Q: What does DFT-HSE06 give for monoclinic Pt2NaKRb2C4 (space group Cm, monoclinic)?
A: The mixing enthalpy with respect to P3m1 RbKPtC2 and P3m1 RbNaPtC2 is -0.049 meV per atom.